Calculated properties

Compound & Space group & Theory & Calculated band gap [eV] \\
\hline
Ni2PtAl3 & Cmmm & HSE06 & 0.00 \\
GaAl4P4N & P1 & TPSSh & 2.16 \\